[DD-r2SCAN] HfO2 (Pca21), N on O's site, on the O site with 4 Hf neighbours at a mean 2.18 Å, net spin 0 μB at charge +5 and 1 μB at charge +4, in a metastable form at charge +5 (remark: it has rearranged away from the named sites; a lower electronic state was found; one charge is never the lowest (negative U); an unsure charge correction; a lower structure may be missing; such values missed their lab check): luminescence band width at 0 K for capture of an electron by the defect with charge +5 = 0.58 eV
[HSE06] ordered Hf0.5Zr0.5O2 (Pc, monoclinic), oxygen divacancy, O sites coordinated by 2 Hf + 1 Zr (mean bond 2.11 Å) and by 2 Hf + 2 Zr (mean bond 2.19 Å), magnetic moment 1 μB for q = +3 and 0 μB for q = +2, q = +3 in its metastable geometry (remark: one charge is never the lowest (negative U); the pair isn't bound at some charges; such values missed their lab check): luminescence band width at 0 K for capture of an electron by the defect with charge +3 = 0.48 eV